## C [Immm]
AMSET without the carriers' screening of phonons (r2SCAN's bands fitted to HSE06's, with spin-orbit coupling) results
μ<sub>h</sub> (p = 10¹⁹ cm⁻³, 900 K, AMSET): 10 cm²/(V s)

## chalcopyrite ZnGeP<sub>2</sub>
AMSET without the carriers' screening of phonons (r2SCAN's bands fitted to HSE06's, with spin-orbit coupling) results
μ<sub>h</sub> (p = 10¹⁹ cm⁻³, 900 K, AMSET): 47 cm²/(V s)

## Cu2InGaTe4 [I-4]
AMSET without the carriers' screening of phonons (r2SCAN's bands fitted to HSE06's, with spin-orbit coupling) results
μ<sub>h</sub> (p = 10¹⁹ cm⁻³, 900 K, AMSET): 47 cm²/(V s)